DFT results

At the r²SCAN with HSE06 band edges level, interstitial H in Mg5ZnO6 (C2/m) (in the growth that favours it most) shows a formation energy E_f of the defect with charge +1 for a Fermi level at the top of the valence band of -0.59 eV and a formation energy E_f of the defect with charge -1 for a Fermi level at the top of the valence band of 8.16 eV.
According to r²SCAN+U, the triclinic Fe10O11(010) surface (P-1) (a half-occupied layer of O termination above Fe and O, from the bulk band edges) has a CBM depth below vacuum of 3.62 eV.
At the r2SCAN level, cubic ordered ZnSe0.25S0.75 (P-43m) shows an average volume per atom of 20.3 Å³ per atom.
According to r²SCAN with HSE06 band edges, Ba vacancy in BaO2 (C2/c) (in equilibrium with the phases into which the crystal would decompose) (remark: further charges may be stable) has a formation energy E_f of the defect with charge -1 for a Fermi level at the top of the valence band of 3.21 eV and a formation energy E_f of the defect with charge -2 for a Fermi level at the top of the valence band of 4.40 eV.
At the HSE06 level, the (01-18) surface of TeSe2 (R-3m) (ending in Se over Te, from the bulk band edges) shows a CBM depth below vacuum of 4.82 eV.
According to r2SCAN, the cubic Gd4MgRh(100) surface (F-43m) (2 Rh termination above 2 Gd and, on the other side, 2 Mg termination above Gd and 4 Gd) has a γ_avg of 1.02 J/m² and a half the trace of the mean surface stress tensor (tensile positive) of 0.5 N/m.
According to CCSD(T) embedded in RPA+, Al interstitial migration in zircon-type HfSiO4 (singly positive) (remark: this method missed its lab check) has a migration barrier in all three dimensions of 1.95 eV.
According to r²SCAN with HSE06 band edges, Sr_i in scheelite-type SrMoO4 (remark: further charges may be stable) has a full width at half maximum of the emission band at 300 K for hole capture at charge +1 of 0.64 eV.
At the r²SCAN with HSE06 band edges level, Sc on Mg's site in β-Mg2P2O7 (C2/m) shows a (0/1+) CTL above the VBM of 5.96 eV and a (0/1+) CTL below the CBM of 1.54 eV.
At the r²SCAN+rVV10 level, monoclinic GePO3F (P21/c) shows a calculated monolayer band gap of 4.95 eV.
At the HSE06 level, the orthorhombic ScNbIr2Sb2(001) surface (Pmn21) (a half-occupied layer of Ir termination above ScSb, from the bulk band edges) shows a CBM depth below vacuum of 3.23 eV.
According to HSE06, the orthorhombic V2O5(110) surface (Fdd2) (O termination above O and V, from the bulk band edges) has a CBM depth below vacuum of 5.40 eV. In the lab, V2O5 (Pmmn) shows an electron affinity of 6.46 eV.
At the r²SCAN with HSE06 band edges level, Cl on S's site in AgCuS (Pnma) shows a (1-/1+) CTL above the VBM of 0.87 eV and a (1-/1+) CTL below the CBM of 0.35 eV.
According to r2SCAN, Mg migration by the vacancy mechanism in Ru (P63/mmc) (hcp, on Ru's site, paired with a vacancy of Ru) has an energy barrier for three-dimensional migration of 2.31 eV, a highest transition state energy for dopant hopping of 0.73 eV, an Arrhenius activation energy for diffusion of 4.88 eV, a monovacancy formation energy of 2.89 eV and a solute-vacancy binding energy (positive = attractive) of 0.32 eV.
At the r²SCAN+U level, the monoclinic VP2O7(100) surface (P21) (O termination above O, from the bulk band edges) shows a CBM depth below vacuum of 7.08 eV.
At the r2SCAN level, the rhombohedral Hf5S8(0001) surface (R-3m) (4 S termination above 4 Hf) shows a work function of 5.14 eV.
According to CCSD(T) embedded in RPA+, migration of the Sc_Mg–V_Mg pair in rocksalt MgO (singly negative) (remark: this method missed its lab check) has a migration barrier in all three dimensions of 3.06 eV.
According to r²SCAN+rVV10, stannite Cu2HgSiTe4 (I-42m) has an average volume per atom of 27.5 Å³ per atom.
According to HSE06, Al on Hf's site next to Ta on Hf's site in HfO2 (Pca21) (remark: some electrons of Al_Hf–Ta_Hf(-8) may be the host's own; Al_Hf–Ta_Hf(-8) may not be converged; some electrons of Ta_Hf(-5) may be the host's own; Ta_Hf(-5) may not be converged) has a binding energy of the complex for Fermi level at the conduction band minimum (energy cost of separating the pair) of -0.05 eV.
According to r2SCAN, the orthorhombic YAlGeO5(100) surface (Pbam) (2 O termination above Ge, 2 O, Y and Al2O2) has a shift of the outer O atoms toward the vacuum, relative to the slab midplane of -0.16 angstrom.
According to r2SCAN, a statistically disordered mixed crystal of Al1−xRhx (x = 0.254) (Fm-3m) has an E_f of -0.51 eV per atom.
According to r²SCAN+rVV10, the (011) surface of Y3SiTe2 (Immm) (ending in half a plane of Y over Te) has a work function of 2.58 eV.
According to r2SCAN, a self-trapped electron in Ga3AlP4 (P-43m) (remark: no self-trapped carrier was found) has a trapping energy of 0.00 eV.
At the r²SCAN with HSE06 band edges level, Li_Zn in tetragonal Zn4BeS5 (I-4m2) (reduced coordinates (0, 0, 0.2), position 4e) (remark: further charges may be stable) shows a number of unpaired electrons per defect of charge 0 of 1 and a number of unpaired electrons per defect of charge -1 of 0.00.
At the HSE06 level, GeVTe3 (R-3) shows a calculated monolayer band gap of 1.16 eV.
At the r2SCAN level, the double perovskite Sr2CoOsO6(101) surface (I4/m) (Co termination above O) shows a work function of 3.68 eV.
According to r²SCAN with HSE06 band edges, Si_P in tetragonal SrGe2P2 (P42mc) (Δμ at the growth limit of lowest defect ΔHf) has a defect formation energy E^f for a mid-gap Fermi level of 1.91 eV.
At the r2SCAN level, the (001) surface of Y2Co3Al9 (Cmcm) (ending in 2 Al over Al) shows a work function of 4.51 eV.
According to r2SCAN, the (101) surface of V5SiB2 (I4/mcm) (ending in half a plane of V over Si and, on the other side, ending in half a plane of V over B, V and V) has a γ_avg of 3.60 J/m² and a half the trace of the mean surface stress tensor (tensile positive) of 2.3 N/m.
At the r2SCAN level, the (130) surface of Ti3GeN (Cmcm) (ending in Ge over 3 Ti) shows a shift of the outer Ge atoms toward the vacuum, relative to the slab midplane of 0.15 angstrom.
According to r2SCAN, the orthorhombic YNiGe2(001) surface (Cmcm) (YNiGe2 termination above YNiGe2) has a shift of the outer Y atoms toward the vacuum, relative to the slab midplane of -0.16 angstrom and a shift of the outer Ni atoms toward the vacuum, relative to the slab midplane of -0.06 angstrom.
According to HSE06, the (F_O + Si_In) complex in cubic In2O3 has a binding energy of the complex for Fermi level at the host's own trapped hole's level (energy cost of separating the pair) of 0.20 eV, a binding energy of the complex for Fermi level in the middle of the gap (energy cost of separating the pair) of 0.20 eV, a binding energy of the complex for Fermi level at the conduction band minimum (energy cost of separating the pair) of 0.20 eV and a binding energy of the complex for neutral defects (energy cost of separating the pair) of 0.20 eV.